First-principles data

At the r2SCAN+rVV10 level, a Pca2_1 Hf$_{0.5}$Zr$_{0.5}$O$_{2}$ (111) slab in vacuum (5 cation layers) (polar axis c, Hf and Zr in alternate planes, with 1 × (O²⁻ added on the positive face and O²⁻ taken off on the negative face) per 45 Å² cell) (remark: not checked against measurements; it may have no barrier to the lower form; only metastable) shows an average bond length in cation layer 1 from the positive polar surface of 2.100 Å, an average bond length in cation layer 2 from the positive polar surface of 2.142 Å, an average bond length in cation layer 3 from the positive polar surface of 2.136 Å, an average bond length in cation layer 4 from the positive polar surface of 2.134 Å and an average bond length in cation layer 5 from the positive polar surface of 2.095 Å.